Computed values

[r2SCAN+rVV10] trigonal Cu2KSb2Sr in P-3m1: volume = 27.4 Å³ per atom
[r2SCAN meta-GGA] (331)-oriented cubic Ba2CdO6Ta surface in Fm-3m, another termination: surface energy = 0.97 J/m²